First-principles data

Compound, Space group, Case, Method, Result
Cs₂SnF₆, "Fm-3m, no. 225", -, r2SCAN, lowest optical phonon at the zone centre (negative if imaginary) 53.57 cm⁻¹; mean electronic relative permittivity 2.038; long-wavelength refractive index (mean over directions) 1.427; birefringence (extraordinary less ordinary index) 0.000
R8 Si, "R-3, no. 148", -, GFN1-xTB (tight binding), lowest optical phonon at the zone centre (negative if imaginary) 127.8 cm⁻¹
Cd6ZnS7, Cm, -, PET-OMAD-S (machine-learned potential), lowest optical phonon at the zone centre (negative if imaginary) 40.55 cm⁻¹
LiNiGa₂, "Fm-3m, no. 225", -, PBE, lowest optical phonon at the zone centre (negative if imaginary) 158.8 cm⁻¹
HfGeO4, C2/m, -, r2SCAN, lowest optical phonon at the zone centre (negative if imaginary) 79.60 cm⁻¹; mean electronic relative permittivity 3.672; long-wavelength refractive index (mean over directions) 1.916
Mn₃RhN, "Pm-3m, no. 221", 6 GPa, r2SCAN, lowest optical phonon at the zone centre (negative if imaginary) -172.9 cm⁻¹
SrPbPBr, -, two-dimensional structure, PBEsol, lowest optical phonon at the zone centre (negative if imaginary) 58.58 cm⁻¹
Y₂ScAlN₄, "P2/m, no. 10", -, r2SCAN, lowest optical phonon at the zone centre (negative if imaginary) -60.60 cm⁻¹